Computed values

rhombohedral ScHfN<sub>2</sub> (space group R-3m, no. 166), (11-20) slab, 9.5 Å film / PET-OMat-S (machine-learned potential) / specific surface energy 2.6 J m-2
trigonal Ta<sub>3</sub>Cu<sub>2</sub>Al<sub>3</sub> (space group P3m1, no. 156), (11-20) slab, 4.4 Å film / HSE06 (remark: doubtful: it includes the strain energy of another functional's geometry) / specific surface energy 1.7 J m-2